PBEsol run on SnPbSeTe (C2) finished: formation energy = -0.38 eV per atom
r2SCAN run on GaZn2Ca3 (#164) (remark: doubtful: it includes the strain energy of another functional's geometry) finished: formation energy = -0.32 eV per atom
PET-OMat-S (machine-learned potential) run on Ag4Au2Cu (Immm) finished: formation energy = -0.01 eV per atom
r2SCAN run on Zn2PdCaGe (#44) finished: formation energy = -0.50 eV per atom
rev-vdW-DF2 run on Au2CuSn3 (Cmcm) (remark: doubtful: it includes the strain energy of another functional's geometry) finished: formation energy = -0.13 eV per atom
LDA run on WCdSe4 (#30) (remark: doubtful: it includes the strain energy of another functional's geometry) finished: formation energy = -0.16 eV per atom
PBEsol run on RuOs4CrV6 (#44) finished: formation energy = -0.27 eV per atom
N12 run on Mn2Pt3Ni3La4Si8 (#5) (remark: doubtful: it includes the strain energy of another functional's geometry) finished: formation energy = -0.96 eV per atom